At the r2SCAN+D3(BJ) level, GeInS3 (C2/m) ((001) in-plane biaxial strain of -3%, no out-of-plane cell relaxation) shows a mean distance to the nearest neighbour of 2.293 Å, a shortest distance from S to its first shell of neighbours of 2.210 Å and a longest distance from S to its first shell of neighbours of 2.235 Å.
According to PET-MAD-S 1.6 (machine-learned potential), PtSiTi (F-43m) has an energy of formation of -1.0 eV per atom.
According to LDA, Ag2InSb (Pmmm) (remark: doubtful: it relaxed to a cell whose proportions differ from the given one's by over 8%) has an energy of formation of 0.2 eV per atom.
According to r²SCAN, ZrTiW4Mo6 (C2/m) has a lowest optical phonon at the zone centre (negative if imaginary) of 116.4 cm⁻¹.
According to r²SCAN, CoV (Pm-3m) has an energy of formation of -0.2 eV per atom.
According to r²SCAN, Cl6Cs2KLa (Fm-3m) (remark: without LO-TO splitting) has a top optical phonon of 276 cm⁻¹.
According to HSE, hexagonal B2Nb (+3.6% shear deformation between [11-20] and [0001]) has a density of states within about 0.2 eV of the Fermi level of 0.277 states/eV per atom, a mean Fermi velocity of 9.866 10⁵ m/s, an energy relative to the unstrained cell of 8.613 meV/atom and a shear stress of 8.798 GPa.
At the MACE-MPA-0 (machine-learned potential) level, Ca2La2O2S3 (C2/m) shows a bulk modulus of 57 GPa.